First-principles data

Calculations on HfSnS3Se (Pm, #6) with HSE06+D3(BJ) yield a calculated E_gap of 0.56 eV.

Calculations on C4Br2F6Te (C2/c, #15) (using the C4Cl2F6Te cell parameters) with SG4 yield a hole eff. mass (directional harmonic avg.) of 2.001 m_e.

With DFT-LDA, we obtain for alpha-Sr2VO4 (I4/mmm) (-1.5% biaxial strain in the (100) plane) a net spin moment of 0.11 μB/atom.

Calculations on BaCeFe2O6 (P4/mmm, #123) with SevenNet-l3i5 (machine-learned potential) yield a mean atomic volume of 12.5 Å³ per atom.

Calculations on Pb5S2I6 (C2/m) with r2SCAN+rVV10 yield a heat of formation of -0.92 eV per atom.

With r2SCAN+D3(BJ)-ATM, we obtain for TiPd5Si (P4/mmm) a mean atomic volume of 14.8 Å³ per atom.

Calculations on L12 Ni3Fe (Pm-3m) (+4.5% biaxial strain in the (111) plane) with MACE-MPA-0 (machine-learned potential) yield a ΔE vs. the undeformed cell of 50.81 meV atom⁻¹ and a mean biaxial stress (tension positive) of 14.59 GPa.

With PET-OMat-S (machine-learned potential), we obtain for Ti3Ir2Cu2Al (Pmm2) a mean atomic volume of 14.9 Å³ per atom.